Computed values

Calculations on the complex of In(CH$_{3}$)F$_{2}$ with Al(CH$_{3}$)$_{2}$F formed when InF$_{3}$ and Al(CH$_{3}$)$_{3}$ exchange ligands in the gas phase (singlet spin state) with PW6B95-D3(BJ)//ωB97X-D3(BJ) (remark: not checked against measurements) yield an enthalpy relative to the separated reactants at 298 K of -362.3 kJ mol⁻¹. With r²SCAN-D4//ωB97X-D3(BJ), we obtain for the product complex of the gas-phase ligand exchange B(CH3)3 + BH3 → BH(CH3)2 + BH2CH3 (singlet) (remark: not checked against measurements) an enthalpy relative to the separated reactants at 298 K of -134.8 kJ mol⁻¹.